Task: estimate the HSE06 result for a Ru$_\text{Ga}$ center in 3C-gallium monophosphide (charge -1, spin 1, about C3v symmetry, nucleus: P with 4 Ga at 2.35 to 2.37 Å, 5.95 Å from the atom with the most spin, mean of 6 alike) (remark: the ground state is unsure; the isotropic part lacks core polarization).
Answer: ³¹P isotropic hyperfine interaction a$_{iso}$ 35.4 MHz and axial hyperfine parameter b of phosphorus-31 (with A∥ = a + 2b) 3.38 MHz